When MgZn3TeSe3 (Cm) is calculated with PET-OMAD-S (machine-learned potential), the shear modulus (VRH average) is 21.05 GPa, the Hill-averaged Young's modulus is 55.76 GPa, the polycrystalline Poisson's ratio ν (Hill average) is 0.324, the isotropic aggregate V_P is 4.062 km/s, the polycrystalline shear wave velocity is 2.071 km/s and the Debye temperature Θ_D from the average sound velocity is 237.1 K.

We ran DFT-PBEsol on ZnAlNSe (R3m) and found that its softest optical mode frequency at q = 0 (negative if unstable) is 94.63 cm-1.

When TiPtO4 (C2/m) is calculated with SCAN+rVV10, the direction-averaged hole mass m_h (harmonic mean) is 1.704 m₀ and the E − E(Imm2) is 180.5 meV atom⁻¹.

We ran MS-PBEl on W2VTe4Se2 (P3m1) and found that its net magnetic moment μ is 0.12 Bohr magnetons per atom.

We ran PBEsol+DMFT on AgNaMnTe2 (F222) and found that its largest persistent d-electron local moment in the paramagnet is 4.737 Bohr magnetons and its max. instantaneous d moment is 4.765 Bohr magnetons.

When VMo3Se7Te (P3m1) is calculated with rev-vdW-DF2, the volumetric mass density is 6.737 g/cm^3, the ⟨d_NN⟩ is 2.546 Å, the lattice parameter a is 3.338 Å, the unit-cell parameter c is 26.04 Å and the ⟨d_NN⟩ (V site, 6-fold coordination) is 2.497 Å.

When BeMnS2 (I-42d) (at 4.5 GPa) is calculated with LAK, the calculated energy gap is 3.11 eV.

We ran DFT-r2SCAN on MnRuFeAl (F-43m) (remark: not the ground state) and found that its calculated energy gap is 0.00 eV.

When Pd7AlGe2 (I4/mmm) is calculated with PET-OMat-S (machine-learned potential), the bulk modulus is 148 GPa.

When ordered In0.5Al1.5S0.5Te2.5 (Cm) is calculated with rVV10, the bulk modulus is 25 GPa.

We ran DFT-PBEsol on Ru3Ni2Al5 (P2/m) (+1.5% (001) biaxial strain) and found that its mean atomic volume is 12.9 Å³ per atom.

We ran DFT-HSE06 on Ba2TlSbO6 (Fm-3m) and found that its calculated energy gap is 1.16 eV.